Computed values

Q: What does DFT-r2SCAN give for the point defect Ir_Si in 4H-SiC (P6_3mc) (hexagonal Si site, spin moment 0 μB in charge state +1 and 1 μB in charge state 0) (remark: such energies were too low in their lab check)?
A: The vertical transition energy for radiative electron capture, initial charge state +1 is 0.88 eV, the vertical defect-to-conduction-band transition energy, initial charge 0 is 1.43 eV, the vertical PL energy, valence band hole captured by the defect at q = 0 is 1.17 eV and the E_abs for hole photoemission to the valence band from q = +1 (vertical) is 1.73 eV.

Task: estimate the r²SCAN+rVV10//rev-vdW-DF2 result for the conversion of Ir(CH2CHCH2)3* + H* into Ir(CH2CHCH2)2* + CH3CHCH2* on the Si-terminated IrSi(011) slab (bulk cell with b < a < c) (remark: this method puts whole depositions too far uphill).
Answer: energy of reaction with all species adsorbed separately -1.86 eV

Q: What does r²SCAN+rVV10 give for the band of the antisymmetric deformation of SiH3 bonded to Si (2 modes per cell) at the reacting site after the step SiH4(g) → SiH3* + H* (at two bonded surface atoms (bare Si and bare Si)) on otherwise H-terminated Si(110) (1.3 nm² supercell) (remark: not checked against measurements; this method's intensities are noisy on Si and Ge, and weak ones by twofold or more; the product may have lower forms)?
A: The IR intensity per cell with the field normal to the surface is 3.4 km/mol.

Task: estimate the DFT (LDA) result for wurtzite GaN with Sc on 16.7% of the cation sites (stress-free, one quasi-random Ga40Sc8N48 cell, single domain) (remark: not checked against measurements).
Answer: C11 319 GPa, C12 144 GPa, C13 120 GPa, C33 312 GPa and C44 83 GPa

Q: What does rev-vdW-DF2 give for the band of the symmetric Ru-O stretch of O bonded to three Ru (2 modes per cell) at the reacting site after the step O2 → O* + O* (O2 dissociates at its O-O bond) on bare (0001)-oriented Ru (1.0 nm² supercell) (remark: the product may have lower forms)?
A: The average length of the stretching bonds is 2.000 Å.

Task: estimate the transition-state theory on CCSD(T)//PBE0-D3(BJ) result for the gas-phase reaction Si(iPr)Cl3 → SiHCl3 + propene (remark: not checked against measurements).
Answer: log10 of the HPL rate constant k∞ in s⁻¹ at 200 °C -25.7, log10 of the HPL rate constant k∞ in s⁻¹ at 300 °C -18.9 and log10 of the HPL rate constant k∞ in s⁻¹ at 400 °C -14.2

Q: What does B3LYP-D4/C-PCM give for TS2 (Si–N bond cleavage, SiCN model cluster Si(NH2)3-N(CH3)2, aqueous F⁻ etchant) (3 further explicit waters, etchant at 1 mol/L, associative path; at this point: H transfer)?
A: The Si–N(leaving group) distance is 1.936 Å and the imaginary frequency magnitude is 969 cm^-1.

Q: What does RPBE at r²SCAN's lattice give for the H_i-Nb_Zr associate in baddeleyite (ZrO2) (charge -1, C1 symmetry, local vibrational mode: the 2nd highest of 3)?
A: The harm. freq. is 1194 cm^-1.

Q: What does transition-state theory with Eckart tunneling on ωB97M-V//ωB97X-D3(BJ) give for the gas-phase reaction of Ta((CH3)3CN)(N(CH3)2)3 with CH3OH to form the addition product Ta((CH3)3CNH)(N(CH3)2)3(CH3O) (remark: not checked against measurements; may be far slower at low pressure)?
A: The log₁₀[k∞(100 °C)/(cm³ molec⁻¹ s⁻¹)] is -15.3, the log₁₀[k∞(200 °C)/(cm³ molec⁻¹ s⁻¹)] is -15.1, the log₁₀[k∞(300 °C)/(cm³ molec⁻¹ s⁻¹)] is -15.0 and the log₁₀[k∞(400 °C)/(cm³ molec⁻¹ s⁻¹)] is -14.9.

Q: What does LAK on r²SCAN geometries give for an O atom (bonded to 2 Ga and 1 Zn; 2.46 Å from the defect) at an O vacancy (charge +2; the missing O was bonded to 1 In and 2 Zn; nearest metals Zn at 2.2 Å, In at 2.4 Å, Zn at 3.0 Å, Ga at 3.1 Å and Ga at 3.2 Å) in low-density non-crystalline InGaZnO4 (mass density 5.24 g/cm³) (remark: such values missed their lab check; a learned potential made the glass)?
A: The ¹⁷O NMR quadrupolar coupling parameter C_Q is 3.94 MHz.

Q: What does rev-vdW-DF2 give for splitting of CCHC(CHC)CHC* into co-products CCHCCHC* and CHC* on the (0001) face of cobalt?
A: The carbon–carbon distance in the transition structure (bond being broken) is 2.03 Å, the abs(ν_imag) at the TS, rigid slab is 396 cm^-1, the net atomic Bader charges summed over the adsorbate in the transition state is -1.81 e and the ΔZPE‡ (forward) is -0.09 eV.

Task: estimate the DFT-r2SCAN result for V_O in the m-HfO2(010)/W(110) stack (two W(110) electrodes, O excess of 5.6 nm⁻²) (monoclinic HfO2 region, 9.0 Å away from the last atomic plane of the electrode at interface 1, bonded to 3×Hf, 9.4×10¹³ cm⁻²) (remark: one site in one model; not checked against measurements).
Answer: formation energy at the metal gate Fermi level, chemical potential from O2 molecules 6.85 eV, energy cost of moving oxygen from this site to an interstitial site deep in the electrode (negative when favourable) 7.02 eV and energy to move O from this site to the nearer interface (negative if favorable) 2.79 eV

Q: What does r²SCAN+rVV10 give for the band of the symmetric C-H stretch of CH3 bonded to C (4 modes per cell) at the reacting site after the step Hf(NEtMe)4 → Hf(NEtMe)3* + NEtMe* on bare α-quartz SiO2(0001), closed by siloxane bridges (1.4 nm² cell) (remark: such values missed their lab check in r2SCAN+rVV10; the product may have lower forms)?
A: The lower end of the band's harmonic frequency range is 3006 cm^-1 and the highest harmonic frequency in the band is 3034 cm^-1.

Task: estimate the DFT-HSE06 result for interstitial Ti in wurtzite GaN (P63mc) (charge +1, spin 3/2, about C3v symmetry, nucleus: N with 4 Ga at 1.92 to 2.05 Å and 1 Ti at 2.18 Å, 2.18 Å from the atom with the most spin, mean of 3 alike) (remark: the ground state is unsure).
Answer: principal component of A(¹⁴N) with the smallest absolute value 0.26 MHz, intermediate-magnitude principal value of the ¹⁴N hyperfine tensor 2.45 MHz, largest-magnitude principal component of the nitrogen-14 hyperfine interaction 3.54 MHz and part of the ¹⁴N hyperfine constant a_iso due to core-electron spin polarization -1.68 MHz

Q: What does DFT-PBEsol give for a perovskite-type SrTiO3/SrSnO3 superlattice with (001) interfaces (1 and 1 cation planes in turn, stress-free, space group P1, pseudocubic axes a ≤ b, single domain at 0 K and fixed strain) (remark: the same calculation in r2SCAN+rVV10 missed its lab check; functionals disagree on how polar it is; the cell is polar, so this may be a frozen ferroelectric's response; its symmetry isn't settled; omits the quantum motion that keeps real SrTiO3 non-polar)?
A: The avg. static dielectric constant κ is 58.1, the static k value (out of plane) is 31.3, the static dielectric constant along a is 60.9, the static permittivity εb is 82.1 and the static permittivity parallel to the c axis is 31.2.

Q: What does r²SCAN + Landauer transport give for Mo substituting for Sc at the Σ5 (210)[001] symmetric tilt grain boundary in L12 Al3Sc (solute coverage 2.68 atoms/nm²) (remark: this method missed its lab check on pure metals' clean boundaries; may not be converged)?
A: The solute-induced increase in specific grain boundary resistance is 0.68 fΩ m², the resistance-area product is 2.22 fΩ m², the average probability of electron reflection is 56.1 % and the Landauer conductance per unit area is 0.2527 ×10¹⁵ S/m².